Computed values

[r2SCAN on HSE06 geometries] monoclinic HfO2 (space group P21/c), Ta on Hf's site, charge -1, spin 1, about C1 symmetry: spin population summed over all Hf atoms = 0.25 electrons, spin population summed over all O atoms = 0.54 electrons, spin population summed over all Ta atoms = 1.21 electrons
[HSE06] HfZrO4 (space group Pc), vacancy of Zr, polar orthorhombic phase, Hf and Zr in alternate (001) planes, charge -1, spin 1/2, about C1 symmetry (remark: the state is in doubt): spin population summed over all Hf atoms = 0.00 electrons, spin population summed over all O atoms = 0.99 electrons, spin population summed over all Zr atoms = 0.01 electrons